## BaCa7Mg5 (Imm2, No. 44)
r2SCAN meta-GGA results
EFG Vzz (Ba): 2.92 ×10²¹ V/m²
EFG asymmetry parameter η at the Ba site: 0.65
modulus of the barium nuclear quadrupole coupling e²Qq/h: 16.7 MHz
Ba NQR frequency ν_NQR (highest line): 8.90 MHz

## Eu2Si (Pnma, No. 62)
r2SCAN meta-GGA results
Eu-5d N(EF) per eV per Eu atom: 0.10
Eu-4f N(EF) per eV per Eu atom: 0.23
Si-3p N(EF) per eV per Si atom: 0.10

## SrCa2LaCo (P4/mmm)
r2SCAN meta-GGA results
EFG Vzz (Sr): 1.13 ×10²¹ V/m²
EFG asymmetry parameter η at the Sr site: 0.00
modulus of the strontium nuclear quadrupole coupling e²Qq/h: 8.33 MHz
Sr NQR frequency ν_NQR (highest line): 1.39 MHz
EFG Vzz (Ca): -4.21 ×10²¹ V/m²
EFG asymmetry parameter η at the Ca site: 0.14

## Ca2Ni3Ga (P63/mmc, No. 194)
r2SCAN meta-GGA results
width of the hyperbolic region: 0.00 eV
mean imaginary dielectric constant ε₂ due to interband transitions at wavelengths of 800 to 2500 nm: 40

## Zr2MnCoIr2Al2 (P-4m2, No. 115)
r2SCAN meta-GGA results
optical dielectric constant (real part, 633 nm): 12
imaginary part of the dielectric constant at a wavelength of 633 nm: 14

## C15H15ClCuN3 (Cmc21, No. 36)
r2SCAN+rVV10 results
electron effective mass m*: 8.30 m0

## Pd3Cu7 (C2/m, No. 12)
r2SCAN meta-GGA results
lightness in the CIE L*a*b* color space: 83
CIE a*: 1
b* coordinate in CIELAB colour space: 6
C*ab: 6

## Y2Rh3Ga5 (Ibam, No. 72)
r2SCAN meta-GGA results
lightness in the CIE L*a*b* color space: 75
CIE a*: 1
b* coordinate in CIELAB colour space: 7
C*ab: 7